Calculated properties

When HfTi$_{3}$S$_{4}$O$_{4}$ (Cmmm, No. 65) is calculated with DFT-PBEsol (remark: doubtful: it includes the strain energy of another functional's geometry), the energy of mixing from HfTi3O8 and HfTi3S8 in the Cmmm structure is 121.3 meV/atom.
When HfTi$_{3}$S$_{2}$O$_{6}$ (C2/m, No. 12) is calculated with SevenNet-l3i5 (machine-learned potential) (remark: doubtful: the cell and its end members may not have kept one structure), the energy of mixing from HfTi3O8 and HfTi3S8 in the Cmmm structure is 176.8 meV/atom.